Computed values

| crystal | space group | system | theory | remark | result |
|---|---|---|---|---|---|
| Na2AlGaSe4 | I-4 | - | DD-r2SCANH | - | calculated band gap 4.04 eV |
| D019 Fe3Sn | P63/mmc | -1% uniaxial strain along [1-100] | HSE12 | - | calculated band gap 0.00 eV |
| rhombohedral CsKYInCl6 | R3, #146 | - | PET-MAD-S 1.6 (machine-learned potential) | - | formation energy -2.20 eV/atom |
| Pd2SiGeS8 | P-1 | - | HSE06+D3(BJ) | - | volume 17.8 Å³/atom |
| Ag2ZnGeS2Te2 | Fmm2 | - | PBEsol+D3(BJ) | doubtful: it includes the strain energy of another functional's geometry | formation energy -0.15 eV/atom |
| CsAgHfF6 | P312 | - | DFT (PBEsol) | without LO-TO splitting | highest zone-center phonon frequency 566 cm-1 |
| C15 TaV2 | Fd-3m | -3% uniaxial strain along [110], other dimensions held | DFT (PBEsol) | without LO-TO splitting | highest zone-center phonon frequency 395 cm-1 |
| MgScCu4 | F-43m | +2% uniaxial strain along [111], other dimensions held | DFT (PBEsol) | - | density of states within about 0.2 eV of the Fermi level 0.535 states/eV per atom; energy relative to the unstrained cell 3.693 meV/atom; uniaxial stress, positive in tension 4.034 GPa |
| tetragonal ZnP2 | - | - | DFT (PBEsol) | without LO-TO splitting | highest zone-center phonon frequency 475 cm-1 |
| SrAlInSnO6 | R3 | -1% biaxial strain in the (11-20) plane | PET-OMat-S (machine-learned potential) | - | volume 14.7 Å³/atom |
| Heusler TiPd2In | - | - | GAM | without LO-TO splitting | highest zone-center phonon frequency 200 cm-1 |
| cubic Y3InO | Pm-3m, #221 | - | HSE12s | - | density of states within about 0.4 eV of the Fermi level 0.584 states/eV per atom |
| tetragonal SrPdGe3 | I4mm, #107 | - | r2SCAN meta-GGA | - | resistivity from phonons at 300 K (in the basal plane) 18.10 μΩ cm; resistivity from phonons at 300 K (along c) 33.62 μΩ cm; electron-phonon coupling constant λ 0.518; electrons' mean free path at 300 K 7.580 nm |
| trigonal Co2Zn2Ge | P-3m1, #164 | - | TM | - | formation energy -0.08 eV/atom |
| MgCo2B2 | I4/mmm | - | DFT-LDA | - | density of states within about 0.2 eV of the Fermi level 0.275 states/eV per atom |
| PdTl2Br6 | Fm-3m | - | rMS-RPBEl | - | mean electron effective mass 0.66 m_e |